[PET-OMat-S (machine-learned potential)] Mn2Au5 [C2/m], (100) surface, 4.5 Å film: surface energy γ = 1.12 J m-2
[DFT-r2SCAN] SnSi2 [Imm2, orthorhombic], (010) surface plane, 18.4 Å layer with hydrogen surface passivation: electron affinity χ = 3.88 eV